Calculated properties

According to OFR2, a substitutional tungsten impurity at the silicon site (4-fold site) in benitoite-type BaSi4O9 (1/8 substitution) has a net spin moment of the cell of 2 μB and a largest spin moment on one atom of 1.508 μB. According to DFT-LDA, orthorhombic BaCaCdPAs(100) (Cmc2_1, No. 36) (film thickness 8.7 Å) has an electron affinity of 3.26 eV.